- BaMgAsF in R-3m, #166: r2SCAN+rVV10 formation energy -2.29 eV per atom